First-principles data

Bi2MgMnSe4Br2 [C2/m] was studied in r2SCAN+rVV10, where its volume per atom equals 25.9 Å³ per atom.

Within DFT (r2SCAN), Zr2GeN [P63/mmc] is found to have a 400–700 nm absorption cross section per volume of a sphere in water in the small-particle limit of 15 μm²/μm³ and a 700–1350 nm absorption cross section per volume of a sphere in water in the small-particle limit of 5.8 μm²/μm³.